{"compound": "INT1 on the aqueous pathway for OH⁻ scission of the Si–Si bond of the silicon model cluster SiH(SiH₃)₂–SiH₃", "system": "2 further explicit waters, etchant at 1 mol/L, associative path; at this point: adduct", "method": "ωB97M-V/SMD//B3LYP-D4", "WBI(Si–Si_leaving)": 0.96, "IAO partial charge of the central Si [e]": 0.41, "IAO atomic charge on the departing Si atom [e]": 0.33, "Si-O Wiberg bond order (new bond)": 0.40}
{"compound": "Si₀.₅Ge₀.₅(100)-p(2×2) (clean, asymmetric-dimer model)", "system": "surface Si atom (bonded to Si and 2 Ge, and to O of the adsorbate; 0.6 Å below the adsorbate-free surface's top heavy atom) beside reacted AlMe2(OiPr) (split into C4H10AlO (on Ge and Si) and CH3 (on Si)), adsorption density 0.82 nm⁻²", "method": "r²SCAN on r²SCAN+rVV10 geometries", "remark": "one random arrangement of the alloy; other products may be lower", "Q_Bader of Si (ground state) [e]": 0.61, "final-state Bader charge of Si, including the core-hole charge [e]": -0.08}
{"compound": "MFM capacitor of tetragonal (P4mm) PbZr₀.₅Ti₀.₅O₃ (001) with its TiN(001) top and bottom electrodes shorted", "system": "17 cation planes thick, ending in (Zr,Ti)O2, ordered alloy, rock-salt TiN strained to fit the film, abrupt single-domain model", "method": "r²SCAN+rVV10", "remark": "not checked against measurements; the electrode is strained by up to 5.5%", "out-of-plane strain at the film centre with respect to bulk constrained to the same in-plane lattice [%]": -0.4}
{"compound": "gas-phase adduct of Hf(CH₃O)₄ with N₂H₄ preceding protonolysis to Hf(NH₂NH)(CH₃O)₃ and CH₃OH", "system": "S = 0", "method": "ωB97X-D3(BJ)", "r(Hf–O) of the scissile bond [Å]": 2.00, "Mayer bond order for the hafnium–oxygen bond that undergoes cleavage in the reaction": 0.87, "r(H–N) of the scissile bond [Å]": 1.02, "Mayer bond order for the hydrogen–nitrogen bond that undergoes cleavage in the reaction": 0.98, "d(Hf–N) for the bond formed by the reaction [Å]": 2.43, "hafnium-nitrogen bond order from Mayer analysis for the bond that the reaction forms": 0.34}
{"compound": "wurtzite GaN", "space_group": "No. 186", "system": "Cd atom occupying a Ga lattice site, charge 0, spin 1/2, about Cs symmetry, nucleus: N with 3 Ga at 1.90 to 1.92 Å and 1 Cd at 2.14 Å, 3.56 Å from the atom with the most spin, mean of 2 alike", "method": "DD-PBE0 on HSE06 geometries", "a_iso(¹⁴N) [MHz]": 1.44, "¹⁴N anisotropic hyperfine constant b (A∥ = a + 2b) [MHz]": 3.07, "¹⁴N quadrupole coupling constant e²qQ/h [MHz]": -0.77, "local spin population from Voronoi analysis [electrons]": 0.056}
{"compound": "second intermediate formed when HF with H₃O⁺ cleaves the Si-Ge bond of SiH(OH)₂-GeH₃ (cluster model of SiGe) in water", "system": "3 further explicit waters, etchant at 1 mol/L, its parts already together, associative path; at this point: with the bond broken and a new group on the center", "method": "B3LYP-D4/C-PCM", "Si–Ge distance to the leaving group [Å]": 4.248, "new Si–F bond length [Å]": 1.612, "angle between the newly formed bond and the leaving-group bond [deg]": 79}
{"compound": "MoS₂ (6 layers) in stacking configuration AbA→BcB→CaC→AbA→CaC→AbA", "system": "stacking sequence read from the bottom up, capital letters denote anions", "method": "r²SCAN+rVV10", "remark": "not checked against measurements", "calculated energy gap [eV]": 1.0}
{"compound": "Cu", "space_group": "No. 225", "system": "fluorine atoms randomly occupying copper lattice sites, 12.0 for every 100 atomic sites of the perfect crystal", "method": "LDA on PBEsol geometries", "remark": "the lattice partly rebuilt itself on relaxing", "density of states at the Fermi level [states/(eV atom)]": 0.26}
{"compound": "Ru substitution for Ni at the (101) TB in MnP-type NiSi", "system": "1 solute atom per 1.01 nm²", "method": "RPBE", "remark": "not checked against measurements; the fracture surfaces are metastable", "Rice-Wang ΔW_sep per solute, most favorable free-surface site on either side of the fracture (< 0 embrittling) [eV]": -0.37}
{"compound": "reaction in which HCl cleaves the Ge–N bond of GeF₃-NHGe(OH)₃, a model fragment of an oxidised germanium nitride surface, in an aqueous medium", "system": "3 extra explicit H2O, [preassociated etchant] = 1 M, associative mechanism", "method": "ωB97M-V/SMD//B3LYP-D4", "remark": "this method missed its lab check; rough, as its top isn't a saddle", "Gibbs energy of activation at 25 °C taken as the largest increase from the reactants or any preceding minimum [kJ/mol]": 52.0, "per-bond log10 TST rate (rate in s⁻¹) for 1 M preassociated etchant at T = 25 °C": 3.7}
{"compound": "gaseous CH2F", "system": "name: fluoromethyl radical", "method": "binary-encounter-Bethe (BEB) theory on G0W0 levels//ωB97X-D3(BJ)", "remark": "not checked against measurements", "Maxwell-averaged electron ionisation rate coefficient ⟨σv⟩ at T_e = 2 eV [m³/s]": 7e-17, "Maxwell-averaged electron ionisation rate coefficient ⟨σv⟩ at T_e = 3 eV [m³/s]": 5.3e-16, "Maxwell-averaged electron ionisation rate coefficient ⟨σv⟩ at T_e = 5 eV [m³/s]": 3.6e-15, "Maxwell-averaged electron ionisation rate coefficient ⟨σv⟩ at T_e = 10 eV [m³/s]": 2.1e-14}
{"compound": "the reaction SiCl2OC(CH3)(CHC(CH3)(O))* → SiClOC(CH3)(CHC(CH3)(O))* + Cl* on Sc/Si-terminated ScSi(010) (axes c < a < b)", "method": "harmonic transition-state theory on RPBE//rev-vdW-DF2", "log10 k_fwd (s⁻¹) at 200 °C": 12.2, "log10 k_fwd (s⁻¹) at 300 °C": 12.3, "log10 k_fwd (s⁻¹) at 400 °C": 12.4, "log10 of the reverse rate coefficient in s⁻¹ per surface site at 300 °C, for unit coverages of the reacting species": 2.7}
{"compound": "the reaction (CH3)2NNH2* → CH3N(CH2)NH2* + H* on Ni(111)", "method": "RPBE//rev-vdW-DF2", "forward activation barrier from the adsorbed reactant [eV]": 0.79, "saddle-point energy with respect to the gaseous reactant [eV]": 0.62}
{"compound": "amorphous gallium-zinc oxide (2:1 Ga:Zn)", "system": "metal with a share of the trapped electrons at an O vacancy (charge 0)", "method": "HSE06 ΔSCF on r²SCAN geometries", "remark": "not checked against measurements; a learned potential made the glass; some sites include a lasting rearrangement of the glass", "Ga 2p BE shift vs. the defect-free film's Ga mean (average of 52 Ga sites) [eV]": -0.46, "Ga 2p CLS (min. of 52 Ga sites, site BE minus average Ga BE in the defect-free film) [eV]": -1.46, "Ga 2p core-level binding energy shift relative to the Ga average in the defect-free film (maximum over 52 sites where the atom is Ga) [eV]": 0.08, "1σ scatter in ΔE_B(Ga 2p) over 52 sites where the atom is Ga [eV]": 0.31, "Ga 2p XPS binding-energy shift from the element's average in the defect-free film (mean over the 46 sites 3-fold coordinated by O) [eV]": -0.44, "Ga 2p XPS binding-energy shift from the element's average in the defect-free film (mean over the 6 sites 4-fold coordinated by O) [eV]": -0.65}
{"compound": "the reaction C2H6* → 2 CH3* on Al/Cu-terminated θ-CuAl2(101)", "method": "r²SCAN+rVV10//rev-vdW-DF2", "remark": "the same calculation in rev-vdW-DF2 missed its lab check", "forward activation barrier from the adsorbed reactant [eV]": 2.29, "saddle-point energy with respect to the gaseous reactant [eV]": 2.08}
{"compound": "H-covered Au(100) at a coverage of 0.7 H atoms/nm², starting from the clean surface", "system": "reaction 1/2 H2(g) → H(surface), simulation cell with a 1.34 nm² cross-section parallel to the surface", "method": "rev-vdW-DF2//r²SCAN+rVV10", "remark": "r2SCAN+rVV10 missed its lab check", "average reaction energy from zero to this coverage [eV]": 0.11}
{"compound": "rutile TiO₂", "space_group": "No. 136", "system": "Ir atom occupying a Ti lattice site, charge -1, atom: O with 2 Ti at 1.93 Å and 1 Ir at 2.00 Å, 2.0 Å from the defect", "method": "PBEsol ΔSCF on r²SCAN geometries", "remark": "such values missed their lab check", "O 1s BE shift vs. pristine crystal [eV]": 0.42}
{"compound": "gas-phase dissociative ionization e⁻ + La(SMe)3 → La(SMe)2⁺ + SMe + 2 e⁻", "method": "CCSD(T)//ωB97X-D3(BJ)", "remark": "not checked against measurements", "reaction threshold energy from thermochemistry at 0 K [eV]": 9.11}
{"compound": "ZrO₂(1̄11) (monoclinic, hydroxylated, bridging OH at 4.5 nm⁻²)", "system": "C atom (bonded to 3 C and Ru; one of 2 alike) of intact adsorbed Ru(EtCp)2, adsorption density 0.75 nm⁻²", "method": "PBEsol ΔSCF on r²SCAN+rVV10 geometries", "remark": "not checked against measurements", "core-level C 1s binding-energy shift (relative to C bonded to 3 C and Ru in gaseous Ru(EtCp)2) [eV]": -0.43}
{"compound": "a-InGaZnO (In:Ga:Zn = 1:4:1)", "system": "In atom (with a share of the trapped electrons; neighbours O at 2.07, 2.10, 2.11 and 2.21 Å; nearest metal Ga at 2.61 Å; 4.79 Å from the defect) at interstitial H (charge -1; as a hydroxyl; nearest metals Ga at 2.5 Å, Ga at 2.6 Å, In at 2.8 Å, Ga at 2.8 Å and Ga at 3.6 Å)", "method": "HSE06 ΔSCF on r²SCAN geometries", "remark": "not checked against measurements; a learned potential made the glass; metals trap two of the electrons, and in HSE06 such forms are almost never as stable as charge +1; without the cell's charged background, about 0.2 eV higher per unit of positive charge", "In 3d chemical shift in binding energy, referenced to the average of all In sites in the defect-free film [eV]": -0.20}
{"compound": "monoclinic HfO₂", "system": "Ba-Cu pair (Ba_Hf–Cuᵢ), charge 0, spin 1/2, about C1 symmetry, nucleus: O with 1 Cu at 1.93 Å and 3 Hf at 2.13 to 2.21 Å, 1.93 Å from the atom with the most spin", "method": "r²SCAN on HSE06 geometries", "eQV_zz/h at the ¹⁷O nucleus [MHz]": -3.33, "local spin population from Voronoi analysis [electrons]": 0.110}
{"compound": "isolated Hf adatom on Pd(100)", "method": "PBEsol", "energy change on exchange with a surface atom [eV]": -1.014}
{"compound": "ordered Hf₀.₅Zr₀.₅O₂", "space_group": "No. 7", "system": "Mg-W pair (Mg_Hf–W_Hf), polar orthorhombic phase, Hf and Zr in alternate (001) planes, charge 0, atom: Mg with 7 O at 2.04 to 2.44 Å, part of the defect", "method": "r2SCAN", "QTAIM atomic charge of Mg in the ground state [e]": 1.71}
{"compound": "intergranular diffusion of O along the Σ9 (221)[11̄0] symmetric tilt boundary in bcc W", "method": "PBEsol", "remark": "the same calculation in r2SCAN missed its lab check", "segregation energy relative to the most stable site in bulk W (negative = favourable) [eV]": -3.47}
{"compound": "a-InGaZnO (In:Ga:Zn = 5:1:6)", "system": "In atom (bonded to 4 O and 1 H; to 5 O without the defect; 1.88 Å from the defect) at an O vacancy holding one H (charge -1; as H on metal; the missing O was bonded to 2 In and 1 Ga; nearest metals Ga at 1.6 Å, In at 1.7 Å, In at 2.4 Å, Zn at 3.3 Å and Zn at 3.7 Å)", "method": "LAK on r²SCAN geometries", "remark": "such values missed their lab check, which had only other elements; a learned potential made the glass; it may ionize in a larger cell; metals trap two of the electrons, and in HSE06 such forms are almost never as stable as charge +1", "¹¹⁵In quadrupolar coupling constant C_Q [MHz]": 250}
{"compound": "IrF6 adsorbed on Si-terminated IrSi(011) (axes b < a < c) precovered with 7.6 I per nm²", "system": "1.57 nm² cell", "method": "optB88-vdW//rev-vdW-DF2", "remark": "the same calculation in rev-vdW-DF2 missed its lab check on clean surfaces; the layer rearranges into a higher form than its reference, and a lower one may exist", "adsorption energy E_ads (negative = bound) [eV]": -2.46}
{"compound": "polar Pca2₁ ZrO₂ with cation-site fractions of 3.12% Ba and 3.12% W", "system": "stress-free, Zr₃₀BaWO₆₄ SQS supercell, one configuration", "method": "HSE06", "average low-frequency dielectric constant at constant strain": 28.7, "static dielectric constant along the long a axis at fixed strain": 22.1, "static dielectric constant along b at fixed strain": 32.5, "ε_cc(0) at fixed strain, c being the polar axis": 31.5}
{"compound": "polar orthorhombic (Pca21) Hf0.5Zr0.5O2 with Sc on 6.25% of the cation sites and H on 3.12% of the anion sites", "system": "stress-free, one quasi-random Hf15Zr15Sc2O62H2 cell", "method": "HSE06", "average low-frequency dielectric constant at constant strain": 22.2, "static dielectric constant along the long a axis at fixed strain": 19.3, "static dielectric constant along b at fixed strain": 23.4, "ε_cc(0) at fixed strain, c being the polar axis": 23.8}
{"compound": "β-Si₃N₄", "system": "vacancy-H pair (V_N–Hᵢ), 3-coordinate N site, mean N–Si bond length 1.73 Å, spin-only moments 0 μB (charge 0) and 1 μB (charge -1), charge -1 in a higher-lying local minimum", "method": "r2SCAN", "remark": "one charge is never the lowest (negative U)", "configuration coordinate displacement ΔQ for the 0/-1 transition [amu^½ Å]": 1.72, "max. atomic displacement, 0/-1 [Å]": 0.22}
{"compound": "the reaction CH2CF2* → CHCF2* + H* on Rh(100)", "method": "optB88-vdW//rev-vdW-DF2", "remark": "not checked against measurements", "energy of reaction with all species adsorbed separately [eV]": 0.04}
{"compound": "MoBr₃* dissociation to MoBr₂* and Br* on Mo/Si-terminated t-MoSi₂(110)", "method": "harmonic transition-state theory on RPBE//rev-vdW-DF2", "remark": "no saddle, and the path may rise further", "log10 k_fwd (s⁻¹) at 200 °C": 11.9, "log10 k_fwd (s⁻¹) at 300 °C": 12.0, "log10 k_fwd (s⁻¹) at 400 °C": 12.1, "log10 of the reverse rate coefficient in s⁻¹ per surface site at 300 °C, for unit coverages of the reacting species": 12.2}
{"compound": "metathesis reaction TaH(CH₃)₃Cl + BH₃ → TaH₂(CH₃)₃ + BH₂Cl in the gas phase", "method": "ωB97M-V//ωB97X-D3(BJ)", "remark": "not checked against measurements", "ΔH_rxn at 298 K [kJ/mol]": 78.0, "Gibbs free energy of reaction at 100 °C and 1 bar [kJ/mol]": 66.6, "Gibbs free energy of reaction at 200 °C and 1 bar [kJ/mol]": 63.8, "Gibbs free energy of reaction at 300 °C and 1 bar [kJ/mol]": 61.0, "Gibbs free energy of reaction at 400 °C and 1 bar [kJ/mol]": 58.2}